{"formula": "gas-phase ion-pair formation e⁻ + GaMeF → GaF⁺ + CH3⁻ + e⁻", "xc": "CCSD(T)//ωB97X-D3(BJ)", "remark": "not checked against measurements", "thermochemical onset at 0 K [eV]": 11.24}
{"formula": "reaction Te(CF3)2(g) + e⁻ → Te(CF3)⁻(g) + CF3(g)", "xc": "PBE0-D3(BJ)//ωB97X-D3(BJ)", "remark": "not checked against measurements", "thermochemical onset at 0 K [eV]": -0.47}
{"formula": "gas-phase dissociative electron attachment e⁻ + SiH3CH2SiH2Me → SiH3CH2SiH2 + CH3⁻", "case": "parent molecule: 1,3-disilabutane", "xc": "r2SCAN-D4//ωB97X-D3(BJ)", "remark": "not checked against measurements", "thermochemical onset at 0 K [eV]": 3.61}
{"formula": "the gas-phase dissociative ionization e⁻ + Co(CO)2(NO)(NCMe) → Co(CO)2(NCMe) + NO⁺ + 2 e⁻", "case": "NCMe: acetonitrile", "xc": "ωB97M-V//ωB97X-D3(BJ)", "remark": "not checked against measurements; spin-contaminated", "thermochemical onset at 0 K [eV]": 11.03}
{"formula": "the gas-phase ion-pair formation e⁻ + AlF(NH2)2 → AlF(NH2)⁺ + NH2⁻ + e⁻", "xc": "CCSD(T)//ωB97X-D3(BJ)", "remark": "not checked against measurements", "thermochemical onset at 0 K [eV]": 11.48}
{"formula": "gas-phase dissociative electron attachment e⁻ + InMe3(NHMe2) → InMe2(NHMe2)⁻ (as loosely held pieces) + CH3", "xc": "r2SCAN-D4//ωB97X-D3(BJ)", "remark": "not checked against measurements", "thermochemical onset at 0 K [eV]": 1.79}
{"formula": "the gas-phase dissociative electron attachment e⁻ + H2O → OH + H⁻", "xc": "r2SCAN-D4//ωB97X-D3(BJ)", "remark": "not checked against measurements", "thermochemical onset at 0 K [eV]": 4.19}
{"formula": "electron-capture-induced dissociation of vapor-phase Te(SH) into SH and Te⁻", "xc": "ωB97M-V//ωB97X-D3(BJ)", "remark": "not checked against measurements", "thermochemical onset at 0 K [eV]": 0.36}
{"formula": "the gas-phase dissociative electron attachment e⁻ + WCl3(OH) → WCl3 + OH⁻", "xc": "PBE0-D3(BJ)//ωB97X-D3(BJ)", "remark": "not checked against measurements", "thermochemical onset at 0 K [eV]": 2.51}
{"formula": "formation of the RuO(OH)2⁺/O⁻ ion pair in electron collisions with free RuO2(OH)2 molecules", "xc": "B2GP-PLYP-D3(BJ)//ωB97X-D3(BJ)", "remark": "not checked against measurements; spin-contaminated", "thermochemical onset at 0 K [eV]": 12.62}
{"formula": "gas-phase dissociative electron attachment e⁻ + n-C3F7OCF=CF2 → CF2OCFCF2⁻ + C2F5", "case": "parent molecule: perfluoro(propyl vinyl ether)", "xc": "r2SCAN-D4//ωB97X-D3(BJ)", "remark": "not checked against measurements", "thermochemical onset at 0 K [eV]": 1.57}
{"formula": "gas-phase dissociative electron attachment e⁻ + MoO2(OiPr) → MoO(OiPr) + O⁻", "xc": "ωB97M-V//ωB97X-D3(BJ)", "remark": "not checked against measurements", "thermochemical onset at 0 K [eV]": 4.74}
{"formula": "gas-phase dissociative electron attachment e⁻ + SiH3(NsBu2) → SiH3⁻ + NsBu2", "xc": "PBE0-D3(BJ)//ωB97X-D3(BJ)", "remark": "not checked against measurements", "thermochemical onset at 0 K [eV]": 2.19}
{"formula": "the gas-phase dissociative electron attachment e⁻ + ReO3Cl → ReO3 + Cl⁻", "xc": "B2GP-PLYP-D3(BJ)//ωB97X-D3(BJ)", "remark": "not checked against measurements", "thermochemical onset at 0 K [eV]": 0.85}
{"formula": "the gas-phase dissociative electron attachment e⁻ + GeF(NH2)3 → GeF(NH2)2 + NH2⁻", "xc": "CCSD(T)//ωB97X-D3(BJ)", "remark": "not checked against measurements", "thermochemical onset at 0 K [eV]": 3.17}
{"formula": "Br-atom loss on electron ionization of gaseous POBr (products: PO⁺ + Br + 2 e⁻)", "xc": "B2GP-PLYP-D3(BJ)//ωB97X-D3(BJ)", "remark": "not checked against measurements", "thermochemical onset at 0 K [eV]": 11.39}
{"formula": "gas-phase dissociative ionization e⁻ + InMe3(OMe2) → InMe3⁺ + Me2O + 2 e⁻", "xc": "r2SCAN-D4//ωB97X-D3(BJ)", "remark": "not checked against measurements", "thermochemical onset at 0 K [eV]": 8.31}
{"formula": "the gas-phase dissociative ionization e⁻ + MoOCl(OEt) → MoO(OEt)⁺ + Cl + 2 e⁻", "xc": "ωB97M-V//ωB97X-D3(BJ)", "remark": "not checked against measurements", "thermochemical onset at 0 K [eV]": 11.88}
{"formula": "the gas-phase ion-pair formation e⁻ + SH(NEt2) → S(NEt2)⁺ + H⁻ + e⁻", "xc": "CCSD(T)//ωB97X-D3(BJ)", "remark": "not checked against measurements", "thermochemical onset at 0 K [eV]": 9.58}
{"formula": "the gas-phase dissociative ionization e⁻ + WO2H → WO2⁺ + H + 2 e⁻", "xc": "CCSD(T)//ωB97X-D3(BJ)", "remark": "not checked against measurements; some of this molecule's thresholds have a large triples correction", "thermochemical onset at 0 K [eV]": 11.92}
{"formula": "N2 + H⁻ channel of DEA to gaseous N2H", "case": "parent molecule: diazenyl radical", "xc": "B2GP-PLYP-D3(BJ)//ωB97X-D3(BJ)", "remark": "not checked against measurements; the neutral has a lower form", "thermochemical onset at 0 K [eV]": -0.92}
{"formula": "gas-phase dissociative electron attachment e⁻ + SnCl3(SMe) → SnCl2(SMe)⁻ + Cl", "xc": "B2GP-PLYP-D3(BJ)//ωB97X-D3(BJ)", "remark": "not checked against measurements", "thermochemical onset at 0 K [eV]": -0.13}
{"formula": "e + Ge(OAc)2 → OAc + Ge(OAc)+ + 2e (dissociative ionization, gas phase)", "xc": "B2GP-PLYP-D3(BJ)//ωB97X-D3(BJ)", "remark": "not checked against measurements", "thermochemical onset at 0 K [eV]": 10.90}
{"formula": "F-atom loss on electron ionization of gaseous RhF(CO)3 (products: Rh(CO)3⁺ + F + 2 e⁻)", "xc": "CCSD(T)//ωB97X-D3(BJ)", "remark": "not checked against measurements", "thermochemical onset at 0 K [eV]": 11.77}
{"formula": "gas-phase ion-pair formation e⁻ + Zr(MeCp)2(OMe) → Zr(MeCp)(OMe)⁺ + MeCp⁻ + e⁻", "xc": "ωB97M-V//ωB97X-D3(BJ)", "remark": "not checked against measurements", "thermochemical onset at 0 K [eV]": 8.37}
{"formula": "the gas-phase ion-pair formation e⁻ + Rh(hfac)(CO) → Rh(CO)⁺ + hfac⁻ + e⁻", "case": "hfac: hexafluoroacetylacetonato", "xc": "r2SCAN-D4//ωB97X-D3(BJ)", "remark": "not checked against measurements", "thermochemical onset at 0 K [eV]": 7.85}
{"formula": "Cl⁺ fragment ion production via e⁻ + SeCl4 → SeCl3 + Cl⁺ + 2e⁻ in the gas phase", "xc": "r2SCAN-D4//ωB97X-D3(BJ)", "remark": "not checked against measurements", "thermochemical onset at 0 K [eV]": 14.90}
{"formula": "gas-phase dissociative ionization e⁻ + GaMe(SH) → GaMe + SH⁺ + 2 e⁻", "xc": "ωB97M-V//ωB97X-D3(BJ)", "remark": "not checked against measurements", "thermochemical onset at 0 K [eV]": 12.37}
{"formula": "gas-phase dissociative ionization e⁻ + FeMe → Fe⁺ + CH3 + 2 e⁻", "xc": "ωB97M-V//ωB97X-D3(BJ)", "remark": "not checked against measurements; unsure, as CCSD(T) disagrees; a ground state's spin is unsure", "thermochemical onset at 0 K [eV]": 9.97}
{"formula": "the gas-phase ion-pair formation e⁻ + SiCl2(NHMe2) → SiCl(NHMe2)⁺ + Cl⁻ + e⁻", "xc": "PBE0-D3(BJ)//ωB97X-D3(BJ)", "remark": "not checked against measurements", "thermochemical onset at 0 K [eV]": 6.89}
{"formula": "dissociative electron attachment to gas-phase SiFClBrI yielding SiFClBr⁻ + I", "xc": "r2SCAN-D4//ωB97X-D3(BJ)", "remark": "not checked against measurements", "thermochemical onset at 0 K [eV]": 0.37}
{"formula": "the gas-phase dissociative ionization e⁻ + C2H3Cl → CH2CCl⁺ + H + 2 e⁻", "case": "parent molecule: chloroethylene", "xc": "r2SCAN-D4//ωB97X-D3(BJ)", "thermochemical onset at 0 K [eV]": 12.56}